Crystal; Space group; Case; Theory; Remark; Calculated VBM–CBM gap [eV]; measured
AgSbSe2; R-3m; -; DFT (PBE); -; 0.00; AgSbSe2 (Fm-3m): band gap = 0.58 eV (298 K)
ordered PbS0.8Te0.2; I4/m; -; PBE0@PBE; -; 1.14; -
Ga6AlN7; C2/m; +1% biaxial strain parallel to (100); HSE06@PBE; -; 1.69; -
Mg2Dy; P6_3/mmc; -; DFT (PBEsol); -; 0.00; -
ordered Cd0.75Hg0.25S; P3m1; ε_[11-20] = -2%, uniaxial; TPSS; -; 0.66; -
AgCuPdGe; F-43m; -; DFT-LDA; -; 0.00; -
ordered Ge0.75Si0.25O2; C2/m; ε_[001] = +2%, uniaxial; HSE06@PBE; -; 4.25; -
La2ScAlO6; I4/m; +1% biaxial strain parallel to (001); rSCAN; -; 4.02; -
BaFe2TiO6; R3; -; PBE+U; -; 1.85; -
InP; -; -; PBE0@PBE; -; 2.02; band gap = 1.34 eV (zincblende, 300 K, direct)
Li3Ga2FeS6; -; 2D form; HSE06 hybrid DFT; not the ground state; 2.19; -
LaYV2O6; P-3m1; alternating spin-up and spin-down (0001) planes; DFT (PBE); -; 0.00; -
FePtPdNi; Pmmm; -; DFT (PBEsol); -; 0.00; -
SnBiSbTe4; -; 2D form; revTPSS; -; 0.74; -
Ge2SiN4; Pm; +1% uniaxial strain along [010]; DFT (PBE); -; 3.10; -
ReMoO6; P2_1/m; -; DFT (PBEsol); -; 0.00; -
GaLu3O6; Cm; -; HSE06@PBE; -; 4.63; -
Fe2CoPtB4; Pm; keeping the Fe2CoNiB4 lattice; DFT (PBEsol); -; 0.00; -
Cd3MgS2Se2; P3m1; -; PBEsol+U; -; 1.03; -
HfTi2SiO8; Pmmm; under 5 GPa pressure; B3LYP; -; 3.17; -
HfSnS2Se2; -; 2D form, biaxial strain ε_∥ = -1.6%; vdW-DF-C09; -; 0.00; -
Pb2SiSe4; P2_1/c; -0.75% biaxial strain parallel to (001); r2SCAN meta-GGA; -; 1.76; -
CaGa2; P63/mmc; -; DFT (PBEsol); -; 0.00; -
Pb3Cd3S2Se4; P4mm; +1.6% biaxial strain parallel to (110); r2SCAN meta-GGA; doubtful: the gap is so narrow that the bands may be crossed or inverted; 0.06; -
In3Ge2; C2/m; -; DFT-LDA; -; 0.00; -
alpha-quartz SiO2; -; -; DFT (PBE); -; 5.61; band gap = 9.0 eV (quartz, approximate)
Cd3Y2Al3; P-6m2; on the lattice of Cd3Y2In3; DFT-LDA; -; 0.00; -
rutile-type ZrO2; -; -; TPSS; -; 3.67; ZrO2 (phase not stated): band gap = 5.7 eV (approximate)
HgInGaSe4; Aem2; under 1 GPa pressure; HSE06@PBE; -; 1.08; -
FeCoPd; P3m1; -; DFT-LDA; -; 0.00; -
ordered Hf0.5Zr0.5O2; Pban; -; HSE06@PBE; -; 6.26; -
Be2ZnCd3Te6; P1; -; HSE06@PBE; -; 2.23; -